DFT results

We ran RPBE//r²SCAN+rVV10 on the reaction SiCl3* + H* → SiCl2* + HCl(g) (elimination from an adsorbed fragment; the group's Cl leaves with the other site's H, and its Si atom bonds to that site) at the two atoms of one dimer (Si-SiCl3 and Si-H) on otherwise H-covered Si(001)-2×1 (2.36 nm² cell) (remark: not checked against measurements) and found that its energy barrier is 2.68 eV and its reverse activation energy from the adsorbed products is 0.74 eV.
We ran ωB97M-V//r²SCAN+rVV10 on the reaction C8H11O2Si* + H* → C6H6 + C2H6O2Si* at a full inhibitor layer of trimethoxy(phenyl)silane (bound by SiPh(OMe)3 + H* → SiC8H11O2* + CH4O; 2.1 per nm²) on amorphous SiO2 surface bearing 4.1 OH groups per nm² (1.45 nm² cell) (remark: r2SCAN+rVV10 missed its lab check on layers' densities and losses; one patch of a glass that a learned potential made; the slab has a lower form) and found that its energy barrier is 1.82 eV, its ΔE_rxn (adsorbed products) is -0.95 eV, its reaction energy after desorption of the gaseous product is -0.43 eV and its byproduct desorption energy, E_des is 0.52 eV.